{"formula": "gas-phase reaction Hf(OH)₃Cl + H₂O → Hf(OH)₄ + HCl", "xc": "transition-state theory with Eckart tunneling on CCSD(T)//ωB97X-D3(BJ)", "remark": "the same calculation in ωB97M-V missed its lab check on rates; its basis overbinds saddles with such heavy atoms, so the barrier is probably too low", "log10 rate constant (cm3 molecule-1 s-1, 100 °C, high-P limit)": -16.8, "log10 rate constant (cm3 molecule-1 s-1, 200 °C, high-P limit)": -16.0, "log10 rate constant (cm3 molecule-1 s-1, 300 °C, high-P limit)": -15.5, "log10 rate constant (cm3 molecule-1 s-1, 400 °C, high-P limit)": -15.1}
{"formula": "intermediate in the aqueous cleavage of the Si-Si bond of Si(SiH3)F2-SiH3 (a cluster model of silicon) by OH⁻", "case": "1 further explicit water, etchant at 1 mol/L, associative path; at this point: adduct", "xc": "ωB97M-V/SMD//B3LYP-D4", "Si-Si WBO (bond to leaving group)": 0.90, "q_IAO(central Si) [e]": 1.20, "IAO charge on the leaving Si [e]": 0.29, "Wiberg bond index (WBI) for the new Si-O bond": 0.70}
{"formula": "4H-SiC", "sg": "P6₃mc, No. 186", "case": "Va_C-Ge_Si pair, Si_h–C_k site pair, total magnetization 1 μ_B (q = -1) and 0 μ_B (q = -2)", "xc": "r²SCAN", "remark": "such values missed their lab check", "PL FWHM (0 K, hole capture, initial charge -2) [eV]": 0.33}
{"formula": "GaAlAs₂ (space group P-4m2) in which Zn replaces 3.12% of the Ga atoms (3.4×10²⁰ cm⁻³)", "case": "neutral dopants arranged periodically in an ordered alloy, fixed undoped r2SCAN cell, without spin-orbit interaction", "xc": "r²SCAN", "remark": "not checked against measurements", "rms hole–impurity matrix element times supercell volume at momentum transfer 0.48 Å⁻¹, 0.17 eV from the band edge [eV Å³]": 47}
{"formula": "amorphous indium gallium zinc oxide with an atomic ratio of In:Ga:Zn = 3:2:1", "case": "In atom (bonded to 5 O; 3.55 Å from the defect) at an O vacancy (charge +2; the missing O was bonded to 1 In and 2 Ga; nearest metals Ga at 1.7 Å, In at 2.3 Å, Ga at 2.9 Å, Ga at 3.0 Å and In at 3.5 Å)", "xc": "LAK on r²SCAN geometries", "remark": "such values missed their lab check, which had only other elements; a learned potential made the glass", "¹¹⁵In NMR quadrupolar coupling parameter C_Q [MHz]": -295}
{"formula": "rutile (TiO₂)", "case": "point defect Pt_Ti, charge 0, atom: Ti with 6 O at 1.93 to 1.98 Å, 3.6 Å from the defect", "xc": "HSE06 ΔSCF on r²SCAN geometries", "remark": "such values missed their lab check, which had only other elements", "binding-energy shift of the Ti 2p photoemission peak from its position in the defect-free material [eV]": -0.09}
{"formula": "amorphous gallium-zinc oxide (1:5 Ga:Zn)", "case": "O atom (bonded to 1 Ga and 3 Zn at 1.86 to 2.30 Å), defect-free, melt-quenched sample 7", "xc": "LAK on r²SCAN geometries", "remark": "such values missed their lab check; a learned potential made the glass", "¹⁷O quadrupolar coupling constant C_Q [MHz]": -2.75}
{"formula": "freestanding GaN thin film with (0001) orientation and 6 cation layers derived from the wurtzite structure (P63mc)", "case": "OH⁻/H⁺ adsorbed on the positive/negative polar surface, 1 of each per 2×2 supercell of area 35 Å²", "xc": "r²SCAN+rVV10", "remark": "not checked against measurements; without spin, though a triplet is lower in r2SCAN+rVV10; it may have no barrier to the lower form; only metastable", "effective CN in cation plane 1, counted from the surface toward which the polarization points": 3.4, "effective CN in cation plane 2, counted from the surface toward which the polarization points": 3.8, "effective CN in cation plane 3, counted from the surface toward which the polarization points": 4.0, "effective CN in cation plane 4, counted from the surface toward which the polarization points": 4.0, "effective CN in cation plane 5, counted from the surface toward which the polarization points": 4.0, "effective CN in cation plane 6, counted from the surface toward which the polarization points": 3.8}